{"compound": "film of orthorhombic Sr2In2O5(100) on tetragonal CuGaSe2(101)", "method": "r2SCAN+rVV10", "interfacial work of separation [J m-2]": 1.29, "shortest interfacial contact distance [Å]": 1.82, "interface dipole (ID) [eV]": -0.347}
{"compound": "P-43m Cu3NbSe4(100) on I-42m Cu2CdGeSe4(001)", "method": "r2SCAN+rVV10 with HSE06 band edges", "valence-band edge of the film above that of the substrate [eV]": -0.427, "conduction-band edge of the film above that of the substrate [eV]": 0.894}
{"compound": "NiGa on Ga2AsSb(001)", "method": "r²SCAN", "interface energy [J m-2]": 0.755}
{"compound": "Hf2TcIn", "space_group": "No. 225", "method": "r²SCAN", "total magnetic moment per atom [μB per atom]": 0.00}
{"compound": "film of hexagonal TaB2(10-11) on cubic LaMg2(110)", "method": "r2SCAN+rVV10", "interfacial work of separation [J m-2]": 2.63, "shortest interfacial contact distance [Å]": 2.43, "contact potential difference [eV]": 1.36}
{"compound": "fcc Al(100) on chalcopyrite CuAlTe2(103), coincidence cell 4", "method": "r2SCAN+rVV10 with HSE06 band edges", "remark": "this method failed a lab check: a barrier's change between two metals on one substrate", "barrier height ΦBn [eV]": 1.39, "barrier height ΦBp [eV]": 0.723}
{"compound": "Sr2LuBiO6", "space_group": "No. 14", "method": "r²SCAN", "formation enthalpy [eV/atom]": -2.67}
{"compound": "monoclinic HfTe3(001) on cubic CdTe(110)", "method": "r2SCAN+rVV10 with HSE06 band edges", "remark": "this method failed a lab check: a barrier's change between two metals on one substrate", "barrier height ΦBn [eV]": 0.806, "barrier height ΦBp [eV]": 0.485}
{"compound": "cubic K2SnCl6(111) grown on cubic Si(111)", "method": "r2SCAN+rVV10 with HSE06 band edges", "valence-band edge of the film above that of the substrate [eV]": -1.20, "conduction-band edge of the film above that of the substrate [eV]": 1.38}
{"compound": "film of cubic InAs(110) on cubic SrO(100)", "method": "r2SCAN+rVV10", "interfacial work of separation [J m-2]": 0.478, "shortest interfacial contact distance [Å]": 2.15, "interface dipole (ID) [eV]": 1.66}
{"compound": "film of cubic Ca(111) on antifluorite K2Te(111)", "method": "r2SCAN+rVV10", "shortest interfacial contact distance [Å]": 3.36, "interface dipole (ID) [eV]": 2.01}
{"compound": "Re(0001) on LaAlO3(10−14) (rhombohedral perovskite structure)", "method": "r2SCAN+rVV10", "interface spacing [Å]": 1.78}
{"compound": "film of monoclinic CuAl(001) on tetragonal BaHfN2(001)", "method": "r2SCAN+rVV10", "remark": "this method failed a lab check: work of separation", "interfacial work of separation [J m-2]": 1.43}
{"compound": "Li/InAlP2(110) contact", "method": "r²SCAN", "interface energy [J m-2]": -3.55}
{"compound": "GdSi/InGaAs2(001) contact", "method": "r2SCAN with HSE06 band edges", "remark": "this method failed a lab check: a barrier's change between two contacts on one III–V crystal; this method failed a lab check: a barrier's change between two nitrides or other such compounds on Si or Ge; 4f levels left out", "barrier height ΦBn [eV]": -0.0441, "barrier height ΦBp [eV]": 0.563}
{"compound": "film of CsCl-type PrHg(110) on cubic SrTiO3(110)", "method": "r2SCAN+rVV10", "remark": "this method failed a lab check: work of separation", "interfacial work of separation [J m-2]": 2.15}
{"compound": "rhombohedral ZnSnO3(11-20) grown on tetragonal NiF2(100)", "method": "r2SCAN+rVV10 with HSE06 band edges", "valence-band edge of the film above that of the substrate [eV]": -0.0190, "conduction-band edge of the film above that of the substrate [eV]": -2.86}
{"compound": "Al3Pt on amorphous HfO2", "method": "r²SCAN", "remark": "a learned potential made the glass", "Φm,vac (separated metal slab) [eV]": 4.14, "unrelaxed work of separation [J m-2]": 2.22}
{"compound": "film of orthorhombic SrBi2Ta2O9(100) on cubic NaCl(100)", "method": "r2SCAN+rVV10", "interfacial work of separation [J m-2]": 0.656, "shortest interfacial contact distance [Å]": 2.28, "interface dipole (ID) [eV]": 1.43}
{"compound": "CuGa3As2Se2", "space_group": "No. 115", "method": "r²SCAN", "optical dielectric constant calculated with r2SCAN": 11.48}
{"compound": "orthorhombic FeP2(010) grown on hexagonal MoS2(0001)", "method": "r2SCAN+rVV10 with HSE06 band edges", "valence-band edge of the film above that of the substrate [eV]": -0.788, "conduction-band edge of the film above that of the substrate [eV]": -0.620}
{"compound": "Cr3Hf on amorphous HfO2", "method": "r²SCAN", "remark": "a learned potential made the glass", "Φm,vac (separated metal slab) [eV]": 3.62, "unrelaxed work of separation [J m-2]": 3.34}
{"compound": "Ge/Si0.78125Ge0.21875, coherently strained to (110)-oriented Si0.125Ge0.875", "method": "HSE06+SOC", "conduction-band edge of the second layer above that of the first layer [eV]": -0.315, "valence-band edge of the first layer above that of the second layer [eV]": 0.515, "calculated energy gap of the first layer [eV]": 0.676, "calculated energy gap of the second layer [eV]": 0.875}
{"compound": "film of tetragonal WSi2(001) on hexagonal GdInO3(10-10)", "method": "r2SCAN+rVV10", "remark": "this method failed a lab check: work of separation", "interfacial work of separation [J m-2]": 2.09}
{"compound": "film of rutile IrO2(110) on cubic TaN(100)", "method": "r2SCAN+rVV10", "interfacial work of separation [J m-2]": 4.11, "shortest interfacial contact distance [Å]": 1.99, "contact potential difference [eV]": 2.87}
{"compound": "GaN channel with an a-Al0.6Ho0.4O1.5 dielectric", "method": "r2SCAN with hybrid band edges", "remark": "a learned potential made the glass; this method failed a lab check: barrier for electrons; 4f levels left out", "conduction band offset (insulator relative to the semiconductor) [eV]": 2.31}
{"compound": "cubic NaCl(110) grown on orthorhombic Sr3As4(010), coincidence cell 2", "method": "r2SCAN+rVV10 with HSE06 band edges", "valence-band edge of the film above that of the substrate [eV]": -4.13, "conduction-band edge of the film above that of the substrate [eV]": 1.42}
{"compound": "Fm-3m TiN(100) on Immm Li2PdO2(001)", "method": "r2SCAN+rVV10", "shortest interfacial contact distance [Å]": 1.90, "interface dipole (ID) [eV]": 0.140}
{"compound": "orthorhombic PtSi(101) on InSe(0001) [P63/mmc]", "method": "r2SCAN+rVV10 with HSE06 band edges", "remark": "this method failed a lab check: a barrier's change between two metals on one substrate", "barrier height ΦBn [eV]": 0.128, "barrier height ΦBp [eV]": 0.994}
{"compound": "film of cubic TiN(100) on rhombohedral RbTmO2(0001)", "method": "r2SCAN+rVV10", "shortest interfacial contact distance [Å]": 3.57, "interface dipole (ID) [eV]": 1.38}
{"compound": "film of tetragonal GeO2(110) on cubic ZrO2(110)", "method": "r2SCAN+rVV10", "interfacial work of separation [J m-2]": 1.61, "shortest interfacial contact distance [Å]": 1.79, "interface dipole (ID) [eV]": 2.96}
{"compound": "I-4 ZnGa2Se4(001) on P4/nmm LaSF(001)", "method": "r2SCAN+rVV10 with HSE06 band edges", "valence-band edge of the film above that of the substrate [eV]": 1.16, "conduction-band edge of the film above that of the substrate [eV]": 1.24}